We ran HSE06 on K2Sn2Se5S (space group P1) and found that its calculated smallest direct gap is 2.158 eV.

We ran DD-r2SCANH on θ-Al2O3 (P = 1.5 GPa) and found that its calculated smallest direct gap is 8.851 eV. In experiments on Al2O3 (α, R-3c) at ambient pressure, the band gap is 8.7 eV (single crystal).

When Li2SrTe2 (space group P-3m1, trigonal) is calculated with DD-r2SCANH, the calculated smallest direct gap is 4.486 eV.

When AcZn2VN4 (space group I-42m, tetragonal) (uniaxial strain ∥ [001]: +2%) is calculated with MN15, the calculated smallest direct gap is 4.554 eV.

We ran HSE06 on RbCdClBr2 (space group P21/m, monoclinic) and found that its calculated smallest direct gap is 4.316 eV.

We ran HSE12 on K2NiF4-type Rb2ZnF4 (space group I4/mmm, tetragonal) and found that its calculated smallest direct gap is 8.512 eV.

When ordered MgSe0.25Te0.75 (space group Pm, monoclinic) is calculated with r2SCANh, the calculated smallest direct gap is 3.185 eV.

When ordered Ga0.2Al0.8N (space group I-4, tetragonal) is calculated with RS-DDH, the calculated smallest direct gap is 5.376 eV.